DFT results

rVV10 predicts that PbFBr (space group No. 63) (initial space group P21/m) has a formation energy of -1.83 eV/atom.
DFT (r2SCAN) predicts that NiPtCoFe (space group No. 47) has a calculated band gap of 0.00 eV.
hybrid DFT (HSE06) gives LuLi2NaP2 (space group No. 164) a calculated band gap of 1.16 eV.
DFT (r2SCAN) gives Ti2Fe (space group I4/mmm) (+1% biaxial strain in the (110) plane) a lattice constant a of 2.976 Å, a lattice constant c of 9.634 Å, a density of 5.902 g/cm³, a mean distance to the nearest neighbour of 2.544 Å, a shortest distance from Fe to its first shell of neighbours of 2.544 Å and a longest distance from Fe to its first shell of neighbours of 2.579 Å.
DFT-PBEsol predicts that Mn3Co3Ni2 (space group Immm) (+3% biaxial strain in the (100) plane) has a volume of 11.1 Å³/atom.
PET-OMat-S (machine-learned potential) predicts that Ta3N5 (tritantalum pentanitride) (space group No. 63) (-1.5% axial strain in the [001] direction) has an energy relative to the unstrained cell of 2.948 meV/atom and a uniaxial stress, positive in tension of -4.843 GPa.
PBEsol+U gives delafossite CuScO2 (space group No. 166) ((0001) biaxial strain, ε = +4.5%) an energy relative to the unstrained cell of 33.44 meV/atom and a mean in-plane stress, positive in tension of 9.110 GPa.
mBEEF gives InRhCo2C (space group P4/mmm) (on the lattice of MgRhCo2C) a magnetic moment of 0.47 μB/atom.